DFT results

c-diindium trioxide, Ir incorporated on the In sublattice, charge +1, spin 1/2, on the In site with 6 O at a mean 2.18 Å, about Ci symmetry, nucleus: In with 6 O at 2.13 to 2.24 Å, 3.35 Å from the atom with the most spin, mean of 2 alike by HSE => indium-115 quadrupole coupling constant eQV_zz/h 136 MHz, EFG asymmetry parameter η 0.64, atomic spin population (Voronoi partitioning) -0.001 electrons, local s-channel spin population (PAW-sphere projection) -0.001 electrons